Relaxed structures from a DFT study of Al substituting for Hf at the (011) twin boundary in monoclinic HfO2

They can include metastable forms and reference structures, such as a clean host or a free molecule. Learned potentials proposed many of the starting structures, and made any amorphous part.

A periodic cell (AlHf107O216, charge -1), relaxed in r2SCAN:
324
Lattice="9.3556 -7.3571 0 5.9847 7.3571 0 -0.0218 0.1695 32.8333" pbc="T T T"
O 4.545 -2.759 0.974
O 9.658 -2.759 0.975
O 5.417 4.598 0.973
O 2.317 0.73 1.122
O 7.431 0.73 1.123
O 12.545 0.729 1.122
Hf 10.672 -4.624 1.163
O 7.036 -2.985 1.224
O 12.15 -2.985 1.224
Hf 6.218 -1.067 1.221
Hf 11.33 -1.067 1.22
Hf 6.431 2.732 1.164
Hf 11.543 2.733 1.163
O 7.908 4.371 1.224
Hf 7.089 6.289 1.22
O 8.796 -5.054 1.776
O 4.554 2.304 1.776
O 9.667 2.303 1.777
O 5.095 -0.286 2.662
O 10.209 -0.286 2.662
O 5.967 7.071 2.661
O 6.424 -4.741 2.984
Hf 8.164 -3.331 3.033
O 2.358 -1.222 3.005
O 7.472 -1.222 3.006
O 12.585 -1.222 3.006
O 2.182 2.616 2.984
O 7.295 2.616 2.985
Hf 3.921 4.027 3.034
Hf 9.034 4.026 3.034
Hf 3.475 0.802 3.215
Hf 8.589 0.802 3.216
Hf 13.702 0.802 3.215
O 4.786 -2.753 3.866
O 9.9 -2.753 3.865
O 5.657 4.604 3.866
O 8.705 -5.06 4.244
O 4.462 2.297 4.244
O 9.576 2.297 4.244
Hf 5.933 -1.114 4.525
Hf 11.047 -1.114 4.526
Hf 6.805 6.243 4.524
O 1.857 0.811 4.759
O 6.97 0.811 4.76
O 12.084 0.811 4.759
Hf 10.571 -4.513 4.916
O 7.067 -2.975 4.922
O 12.18 -2.976 4.923
Hf 6.328 2.844 4.917
Hf 11.442 2.844 4.915
O 7.938 4.381 4.923
O 4.156 -0.228 5.026
O 9.269 -0.228 5.027
O 14.383 -0.228 5.025
O 9.497 -3.753 6.472
O 5.253 3.602 6.474
O 10.368 3.603 6.473
O 1.456 -1.059 6.55
O 6.568 -1.059 6.551
O 11.682 -1.058 6.551
Hf 3.057 0.436 6.629
Hf 8.169 0.436 6.63
Hf 13.283 0.435 6.629
O 6.631 -4.884 6.713
O 2.389 2.473 6.714
O 7.502 2.473 6.715
Hf 7.71 -2.922 6.99
Hf 12.823 -2.922 6.992
Hf 8.581 4.434 6.99
O 9.04 -6.33 7.533
O 4.796 1.027 7.536
O 9.908 1.027 7.537
O 3.745 -1.329 7.59
O 8.857 -1.329 7.591
O 13.973 -1.329 7.587
Hf 10.18 -4.757 8.234
Hf 5.935 2.599 8.238
Hf 11.05 2.598 8.234
O 6.145 -2.817 8.478
O 11.258 -2.816 8.478
Hf 5.508 -0.773 8.506
Hf 10.619 -0.773 8.508
O 7.016 4.54 8.477
Hf 6.38 6.585 8.504
O 1.961 0.706 8.6
O 7.074 0.705 8.602
O 12.187 0.705 8.599
O 8.419 -3.865 8.783
O 4.178 3.496 8.789
O 9.292 3.495 8.785
O 4.367 -0.142 10.069
O 9.479 -0.143 10.072
O 14.591 -0.145 10.064
O 10.83 -4.719 10.249
O 6.585 2.637 10.253
O 11.696 2.634 10.251
Hf 7.283 -3.237 10.377
Hf 12.393 -3.232 10.386
O 6.64 -1.191 10.389
O 11.752 -1.189 10.386
Hf 8.152 4.121 10.377
O 7.513 6.166 10.385
Hf 2.611 0.757 10.64
Hf 7.724 0.753 10.645
Hf 12.837 0.754 10.64
O 7.997 -5.033 11.308
O 3.925 -2.675 11.279
O 9.041 -2.673 11.269
O 3.753 2.324 11.319
O 8.871 2.323 11.31
O 4.798 4.679 11.286
Hf 5.08 -1.081 11.891
Hf 10.195 -1.088 11.899
Hf 5.952 6.276 11.889
O 1.04 0.873 12.133
O 6.157 0.881 12.151
O 11.268 0.871 12.153
Hf 9.737 -4.442 12.254
O 6.212 -2.967 12.304
O 11.329 -2.957 12.305
Hf 5.485 2.912 12.267
Hf 10.602 2.906 12.255
O 7.088 4.392 12.301
O 3.304 -0.226 12.386
O 8.41 -0.237 12.388
O 13.521 -0.239 12.374
O 8.609 -3.791 13.812
O 4.359 3.543 13.847
O 9.487 3.544 13.821
O 5.725 -1.029 13.931
O 6.61 6.323 13.918
O 10.833 -1.056 13.951
Hf 2.201 0.494 13.959
Hf 7.333 0.502 13.976
Hf 12.45 0.482 13.967
O 10.917 -4.832 14.085
O 6.672 2.538 14.115
O 11.79 2.517 14.129
Hf 6.849 -2.88 14.341
Hf 7.726 4.461 14.337
Hf 11.961 -2.885 14.391
O 8.325 -6.319 14.622
O 4.051 1.034 14.687
O 9.192 1.019 14.663
O 13.16 -1.262 14.943
O 2.904 -1.275 14.963
O 8.025 -1.27 14.962
Hf 9.3 -4.792 15.657
Hf 10.182 2.505 15.66
Hf 5.01 2.578 15.689
O 5.284 -2.762 15.84
O 10.399 -2.835 15.867
Hf 4.599 -0.668 15.884
Hf 9.739 -0.75 15.914
O 1.269 0.745 15.891
O 6.368 0.723 15.895
O 11.478 0.654 15.913
O 6.179 4.603 15.85
Hf 5.485 6.717 15.894
O 7.666 -3.69 16.162
O 8.559 3.616 16.179
O 3.392 3.688 16.229
O 8.255 -6.148 17.071
O 9.168 1.045 17.133
O 4.039 1.18 17.163
Al 11.562 -3.156 17.494
Hf 6.509 -2.98 17.597
Hf 7.416 4.41 17.591
O 10.485 -4.685 17.719
O 11.052 -1.298 17.703
O 3.257 -1.174 17.736
O 8.345 -1.235 17.738
O 13.608 -1.095 17.711
O 5.833 -1.025 17.66
Hf 12.395 0.548 17.711
Hf 7.25 0.632 17.71
Hf 2.137 0.689 17.721
O 6.226 2.646 17.685
O 11.31 2.626 17.686
O 6.756 6.361 17.658
O 3.316 3.706 18.953
O 7.642 -3.754 19.082
O 8.552 3.613 19.065
Hf 9.666 -0.94 19.307
Hf 4.53 -0.866 19.353
O 11.145 0.616 19.392
O 0.916 0.67 19.448
O 6.008 0.68 19.425
Hf 5.427 6.489 19.354
O 5.251 -2.847 19.497
Hf 4.95 2.581 19.478
O 6.135 4.512 19.47
Hf 9.295 -4.795 19.581
O 10.23 -2.896 19.644
Hf 10.167 2.51 19.556
O 8.651 0.935 19.773
O 13.748 0.945 19.767
O 3.504 0.964 19.78
O 2.907 -1.42 20.528
O 8.006 -1.416 20.522
O 13.156 -1.412 20.532
Hf 6.823 -2.994 20.923
Hf 11.906 -2.971 20.857
Hf 7.69 4.345 20.919
O 6.564 2.482 21.122
O 11.674 2.453 21.126
O 10.826 -4.903 21.176
Hf 7.208 0.435 21.218
Hf 12.336 0.418 21.229
O 10.783 -1.006 21.346
Hf 2.09 0.42 21.253
O 5.648 -1.018 21.352
O 4.188 3.203 21.37
O 9.309 3.175 21.442
O 6.537 6.325 21.366
O 8.411 -4.207 21.468
O 3.39 0.057 22.772
O 8.5 0.068 22.76
O 13.623 0.068 22.77
O 6.143 -3 22.943
O 11.254 -2.981 22.932
O 7.018 4.354 22.944
Hf 9.696 -4.447 23.016
Hf 5.431 2.908 22.971
Hf 10.557 2.901 23.015
O 6.117 0.899 23.13
O 11.24 0.895 23.146
O 1.004 0.883 23.157
Hf 5.014 -1.069 23.349
Hf 10.127 -1.065 23.341
Hf 5.883 6.286 23.356
O 8.876 -2.614 23.744
O 4.634 4.734 23.727
O 3.765 -2.618 23.751
O 3.796 2.368 24.115
O 8.06 -4.994 24.173
O 8.924 2.364 24.156
Hf 2.58 0.822 24.591
Hf 7.686 0.822 24.579
Hf 12.807 0.823 24.59
O 6.582 -1.14 24.813
O 11.694 -1.14 24.814
O 7.455 6.212 24.82
Hf 7.254 -3.17 24.892
Hf 12.362 -3.164 24.874
Hf 8.117 4.184 24.889
O 10.808 -4.62 25.011
O 6.554 2.731 25.002
O 11.675 2.735 25.013
O 4.22 -0.278 25.178
O 9.328 -0.283 25.174
O 14.437 -0.299 25.183
O 4.249 3.791 26.443
O 8.499 -3.554 26.456
O 9.365 3.795 26.454
O 1.913 0.781 26.623
O 7.027 0.781 26.621
O 12.139 0.78 26.624
Hf 5.467 -0.675 26.725
Hf 10.575 -0.676 26.72
Hf 6.336 6.68 26.727
O 6.131 -2.701 26.82
O 11.242 -2.701 26.819
O 6.999 4.652 26.82
Hf 10.139 -4.659 27.031
Hf 5.895 2.696 27.024
Hf 11.009 2.696 27.031
O 8.907 -6.208 27.474
O 4.666 1.148 27.478
O 9.779 1.149 27.477
O 3.831 -1.225 27.873
O 8.945 -1.223 27.875
O 14.06 -1.226 27.876
Hf 7.706 -2.773 28.275
Hf 12.818 -2.775 28.269
Hf 8.577 4.582 28.273
O 6.591 -4.733 28.497
O 2.348 2.623 28.496
O 7.461 2.624 28.495
Hf 3.027 0.608 28.598
Hf 8.139 0.61 28.597
Hf 13.252 0.608 28.597
O 1.453 -0.845 28.691
O 6.566 -0.844 28.692
O 11.68 -0.844 28.691
O 9.322 -3.912 28.863
O 5.079 3.447 28.858
O 10.193 3.446 28.863
O 4.262 0.315 30.191
O 9.375 0.317 30.191
O 14.49 0.317 30.191
O 7.064 -2.812 30.287
O 12.178 -2.813 30.283
O 7.935 4.544 30.285
Hf 10.621 -4.254 30.387
Hf 6.376 3.103 30.384
Hf 11.492 3.103 30.387
O 1.894 1.051 30.499
O 7.007 1.052 30.499
O 12.121 1.052 30.499
Hf 5.897 -0.844 30.704
Hf 11.011 -0.845 30.702
Hf 6.768 6.513 30.704
O 4.677 -2.41 31.06
O 9.791 -2.41 31.06
O 5.548 4.947 31.058
O 9.161 -4.794 31.825
O 4.916 2.562 31.82
O 10.032 2.563 31.824
Hf 3.421 0.983 32.053
Hf 8.534 0.983 32.052
Hf 13.647 0.983 32.052
O 6.676 -4.47 32.221
O 2.329 -1.002 32.162
O 7.443 -1.001 32.163
O 12.556 -1.002 32.161
O 2.433 2.888 32.221
O 7.546 2.887 32.22
Hf 8.227 -2.965 32.298
Hf 3.985 4.392 32.297
Hf 9.098 4.392 32.298
O 5.053 -0.083 32.576
O 10.166 -0.083 32.576
O 5.924 7.274 32.575

A periodic cell (AlHf107O216, charge -1), relaxed in r2SCAN:
324
Lattice="9.3556 -7.3571 0 5.9847 7.3571 0 -0.0218 0.1695 32.8333" pbc="T T T"
O 6.651 -4.266 0.142
O 11.765 -4.266 0.141
O 7.523 3.091 0.141
O 4.433 -0.774 0.281
O 9.546 -0.774 0.282
O 14.659 -0.774 0.281
Hf 3.428 1.227 0.316
Hf 8.541 1.227 0.317
Hf 13.655 1.227 0.316
O 9.145 -4.49 0.378
Hf 8.335 -2.571 0.379
O 4.903 2.866 0.378
O 10.016 2.866 0.378
Hf 4.093 4.785 0.379
Hf 9.206 4.785 0.379
O 1.553 0.794 0.934
O 6.667 0.794 0.934
O 11.78 0.794 0.934
O 7.213 -1.788 1.818
O 12.327 -1.788 1.818
O 8.085 5.569 1.817
O 8.539 -6.243 2.137
O 4.296 1.114 2.137
O 9.41 1.114 2.137
Hf 10.281 -4.833 2.184
O 4.477 -2.725 2.158
O 9.591 -2.725 2.158
Hf 6.039 2.524 2.184
Hf 11.152 2.524 2.184
O 5.348 4.632 2.158
Hf 5.591 -0.7 2.368
Hf 10.705 -0.7 2.368
Hf 6.463 6.657 2.367
O 6.903 -4.255 3.018
O 2.661 3.102 3.018
O 7.774 3.102 3.018
O 1.464 0.795 3.4
O 6.578 0.795 3.4
O 11.691 0.795 3.4
Hf 8.05 -2.615 3.677
Hf 13.163 -2.616 3.676
Hf 8.921 4.741 3.676
O 3.974 -0.691 3.911
O 9.087 -0.69 3.911
O 14.201 -0.691 3.91
O 9.185 -4.475 4.072
Hf 3.331 1.343 4.066
Hf 8.445 1.343 4.066
Hf 13.559 1.343 4.065
O 4.942 2.882 4.073
O 10.056 2.881 4.073
O 6.272 -1.732 4.179
O 11.386 -1.732 4.179
O 7.143 5.625 4.177
O 2.262 2.11 5.622
O 7.375 2.109 5.622
O 12.489 2.111 5.622
O 3.574 -2.559 5.701
O 8.687 -2.558 5.701
O 4.444 4.8 5.701
Hf 5.174 -1.062 5.778
Hf 10.287 -1.062 5.778
Hf 6.047 6.296 5.776
O 8.75 -6.381 5.86
O 4.508 0.975 5.861
O 9.621 0.975 5.861
Hf 9.828 -4.421 6.136
Hf 5.586 2.936 6.136
Hf 10.7 2.936 6.137
O 5.86 -2.827 6.745
O 10.974 -2.827 6.745
O 1.806 -0.471 6.673
O 6.917 -0.471 6.677
O 12.031 -0.47 6.676
O 6.732 4.53 6.742
Hf 2.942 1.102 7.381
Hf 8.055 1.101 7.38
Hf 13.17 1.103 7.379
O 8.265 -4.312 7.624
Hf 12.741 -2.269 7.647
O 4.021 3.042 7.623
O 9.134 3.041 7.625
Hf 8.499 5.087 7.648
Hf 7.626 -2.269 7.651
O 4.08 -0.79 7.746
O 9.194 -0.79 7.746
O 14.308 -0.788 7.743
O 10.534 -5.371 7.93
O 6.294 1.99 7.931
O 11.408 1.989 7.93
O 6.49 -1.626 9.214
O 11.603 -1.625 9.212
O 7.364 5.732 9.208
O 3.594 1.142 9.395
O 8.705 1.137 9.395
O 13.821 1.145 9.392
Hf 9.403 -4.725 9.522
O 3.649 -2.686 9.527
O 8.759 -2.681 9.528
Hf 5.157 2.63 9.52
Hf 10.272 2.627 9.52
O 4.519 4.675 9.522
Hf 4.731 -0.739 9.786
Hf 9.843 -0.743 9.786
Hf 5.605 6.62 9.777
O 6.051 -4.169 10.407
O 11.174 -4.169 10.397
O 6.925 3.185 10.405
O 0.758 0.833 10.467
O 5.872 0.833 10.464
O 10.985 0.829 10.462
Hf 7.197 -2.577 11.037
Hf 12.313 -2.57 11.025
Hf 8.073 4.778 11.028
O 3.16 -0.615 11.29
O 8.274 -0.614 11.298
O 13.397 -0.608 11.281
O 8.34 -4.449 11.44
Hf 2.496 1.423 11.399
Hf 7.611 1.418 11.391
Hf 12.725 1.421 11.389
O 4.099 2.91 11.445
O 9.213 2.892 11.44
O 5.412 -1.736 11.524
O 10.519 -1.746 11.525
O 6.284 5.612 11.512
O 10.751 -5.256 12.957
O 6.519 2.078 12.967
O 11.618 2.081 12.966
O 7.833 -2.54 13.076
O 12.97 -2.507 13.054
Hf 4.32 -1.003 13.107
Hf 9.433 -0.994 13.111
O 8.708 4.81 13.055
Hf 5.235 6.386 13.094
O 13.921 1.055 13.235
O 3.702 1.04 13.254
O 8.797 1.044 13.27
Hf 8.974 -4.38 13.489
Hf 4.754 2.991 13.483
Hf 9.841 2.974 13.487
O 1.115 -0.441 13.744
O 11.309 -0.432 13.735
O 6.185 -0.453 13.785
O 5.025 -2.777 14.082
O 10.127 -2.745 14.118
O 5.896 4.628 14.11
Hf 7.176 1.039 14.806
Hf 2.108 1.054 14.802
Hf 12.3 1.054 14.785
Hf 11.868 -2.159 14.94
O 3.196 3.119 14.942
O 7.44 -4.29 15.017
Hf 6.69 -2.173 15.038
O 3.369 -0.847 15.02
O 8.462 -0.793 15.033
O 13.596 -0.748 15.002
O 8.333 3.148 15.044
Hf 7.601 5.212 15.033
O 9.82 -5.215 15.321
O 10.68 2.144 15.33
O 5.609 2.195 15.313
O 11.202 -0.454 16.2
O 0.966 -0.44 16.202
O 6.084 -0.405 16.242
O 3.335 1.129 16.614
O 12.98 -2.508 16.739
Hf 8.72 -4.455 16.784
O 7.886 -2.534 16.803
Hf 4.404 2.905 16.757
Hf 9.589 2.983 16.771
O 5.292 -2.758 16.902
Hf 9.345 -0.884 16.864
Hf 14.438 -0.894 16.861
Hf 4.185 -0.726 16.922
O 8.365 1.121 16.857
O 13.446 1.101 16.888
O 8.792 4.924 16.919
O 10.348 -2.787 16.996
O 6.153 4.612 16.979
O 9.849 -5.346 18.249
O 5.57 2.077 18.214
O 10.685 2.11 18.236
Hf 6.599 -2.398 18.494
Hf 11.733 -2.448 18.5
O 8.091 -0.865 18.61
O 13.192 -0.908 18.606
O 8.273 3.005 18.642
O 3.264 3.063 18.612
Hf 7.476 4.99 18.554
O 7.443 -4.363 18.671
O 2.815 -0.563 18.688
Hf 12.286 1.004 18.743
Hf 7.209 1.062 18.715
O 5.547 -0.577 18.877
O 10.712 -0.576 18.917
Al 1.54 0.753 18.922
O 6.328 6.749 18.881
O 5.01 -2.929 19.705
O 10.153 -2.98 19.759
O 5.906 4.406 19.773
Hf 8.974 -4.56 20.103
Hf 4.673 2.803 20.086
Hf 9.816 2.848 20.098
O 8.743 0.95 20.311
O 13.796 0.92 20.315
Hf 9.314 -1.108 20.401
Hf 4.173 -1.036 20.405
Hf 5.006 6.203 20.437
O 7.757 -2.541 20.523
O 12.832 -2.549 20.544
O 8.622 4.852 20.491
O 3.796 0.974 20.581
O 1.232 1.47 20.57
O 6.398 1.71 20.578
O 11.442 1.679 20.61
O 5.48 -1.444 21.927
O 10.609 -1.435 21.94
O 6.351 5.902 21.947
O 8.265 -4.533 22.1
O 9.135 2.872 22.107
Hf 2.493 1.387 22.201
Hf 7.564 1.4 22.183
Hf 12.672 1.386 22.193
O 4.02 2.925 22.166
O 8.222 -0.619 22.308
O 13.328 -0.632 22.332
O 3.073 -0.663 22.362
Hf 7.111 -2.576 22.504
Hf 12.223 -2.588 22.545
Hf 7.992 4.787 22.517
O 10.951 -4.144 22.844
O 5.882 -4.133 22.919
O 6.762 3.225 22.937
O 0.817 0.847 23.341
O 5.917 0.86 23.309
O 11.035 0.851 23.332
Hf 4.69 -0.69 23.752
Hf 9.796 -0.693 23.752
Hf 5.569 6.668 23.764
Hf 9.365 -4.688 24.05
O 3.581 -2.66 23.999
O 8.681 -2.659 23.972
O 4.446 4.722 24.022
Hf 5.127 2.693 24.059
Hf 10.235 2.68 24.066
O 3.566 1.227 24.176
O 8.678 1.226 24.181
O 13.785 1.226 24.18
O 6.323 -1.793 24.342
O 11.411 -1.829 24.363
O 7.191 5.545 24.355
O 10.622 -5.049 25.613
O 6.371 2.285 25.628
O 11.484 2.294 25.623
O 4.026 -0.725 25.791
O 9.136 -0.734 25.789
O 14.254 -0.718 25.803
Hf 7.575 -2.189 25.885
Hf 12.694 -2.183 25.901
Hf 8.452 5.17 25.892
O 8.247 -4.212 25.988
O 4.003 3.143 25.997
O 9.114 3.141 25.997
Hf 2.898 1.19 26.199
Hf 8.009 1.185 26.2
Hf 13.125 1.19 26.202
O 1.663 -0.358 26.636
O 6.777 -0.363 26.64
O 11.886 -0.357 26.634
O 5.948 -2.734 27.043
O 11.068 -2.733 27.062
O 6.822 4.624 27.051
Hf 9.822 -4.279 27.438
Hf 5.582 3.074 27.442
Hf 10.692 3.075 27.442
O 8.707 -6.236 27.666
O 4.462 1.115 27.665
O 9.577 1.115 27.664
Hf 5.141 -0.898 27.762
Hf 10.253 -0.9 27.763
Hf 6.014 6.461 27.763
O 3.569 -2.352 27.858
O 8.68 -2.353 27.855
O 4.441 5.008 27.858
O 2.077 1.931 28.029
O 7.192 1.929 28.034
O 12.306 1.934 28.032
O 6.379 -1.187 29.355
O 11.495 -1.18 29.356
O 7.253 6.174 29.357
O 9.182 -4.316 29.451
O 4.938 3.038 29.451
O 10.053 3.038 29.452
Hf 7.626 -5.76 29.553
Hf 3.381 1.596 29.551
Hf 8.496 1.595 29.552
O 4.01 -0.456 29.664
O 9.122 -0.457 29.664
O 14.238 -0.454 29.663
Hf 8.014 -2.35 29.866
Hf 13.126 -2.348 29.866
Hf 8.885 5.008 29.867
O 6.795 -3.916 30.224
O 11.908 -3.915 30.221
O 7.666 3.441 30.223
O 1.93 1.058 30.997
O 7.043 1.057 30.998
O 12.159 1.058 31
Hf 5.538 -0.523 31.216
Hf 10.652 -0.523 31.216
Hf 6.41 6.835 31.216
O 4.448 -2.505 31.323
O 9.562 -2.504 31.323
O 5.319 4.852 31.322
O 8.798 -5.976 31.38
O 4.555 1.38 31.38
O 9.669 1.38 31.381
Hf 10.342 -4.469 31.458
Hf 6.099 2.887 31.457
Hf 11.213 2.887 31.458
O 7.168 -1.591 31.738
O 12.282 -1.591 31.738
O 8.04 5.766 31.738
